Computed values

compound & system & method & remark & average initial-state O 1s BE shift vs. the same atoms in the defect-free cell [eV] \\
\hline
amorphous InGaZnO4 (cooled at 3 K/ps) & 9 non-hydroxyl O atoms (those within 4 Å of the defect) at interstitial H (charge +1; as a hydroxyl; nearest metals Zn at 2.4 Å, Zn at 2.4 Å, In at 2.6 Å, Zn at 2.7 Å and In at 2.9 Å) & r²SCAN & not checked against measurements; a learned potential made the glass; without the cell's charged background, about 0.2 eV higher per unit of positive charge & 0.06 \\